Calculated properties

crystal	symmetry	system	theory	remark	defect formation enthalpy ΔH_f [eV]
2H graphite (C)	-	neutral monovacancy (v_C) (site 1 of 2), 48-atom supercell, referenced to the pure elements	rVV10	-	7.9
Ga₂CS	R3m	neutral missing Ga atom (v_Ga) (3-fold site), 28-atom supercell, referenced to the pure elements	PBE+D3(BJ)	doubtful: it includes the strain energy of another functional's geometry	4.7
Li2BaSi	Pmmn	neutral Ba vacancy, 32-atom cell, from the pure elements	MACE-MPA-0 (machine-learned potential)	-	1.9
Mo₂WNbSe₈	P-6m2	neutral missing Se atom (v_Se) (site 3 of 4), 36-atom supercell, referenced to the pure elements	MACE-MPA-0 (machine-learned potential)	doubtful: it includes the strain energy of another functional's geometry	2.4
AlGaO₃	R32	neutral Al-on-Ga antisite (Al_Ga), 40-atom supercell, referenced to the pure elements	GGA-PBE	doubtful: it includes the strain energy of another functional's geometry	-3.2
PbGe2SeTe2	P3m1	neutral Te vacancy (6-fold site), 24-atom cell, from the pure elements	GGA-PBEsol	-	2.3
fcc Rh	-	neutral interstitial Rh (Rhᵢ), 27-atom supercell, referenced to the pure elements	MEAM (force field)	-	12.8
GeSi₂	I-4m2	neutral missing Si atom (v_Si) (next to 4 Si), 30-atom simulation cell, Si-rich chemical potentials	PET-OMat-S (machine-learned potential)	-	3.5
MgGePb2N4	I-4	neutral Pb vacancy (site 1 of 2), 32-atom cell, from the pure elements	LDA	-	2.1
ZnCdMgO₃	P2₁	neutral Zn-on-Cd antisite (Zn_Cd), 24-atom supercell, referenced to the pure elements	r²SCAN	doubtful: it includes the strain energy of another functional's geometry	-0.8
LaIr3B2	P6/mmm	neutral B vacancy, 36-atom cell, from the pure elements	r2SCAN+rVV10	-	0.9
Al₄GeO₈	C2/m	neutral H in an interstitial position (Hᵢ), 26-atom supercell, referenced to the pure elements	GGA-PBE	doubtful: it includes the strain energy of another functional's geometry	2.3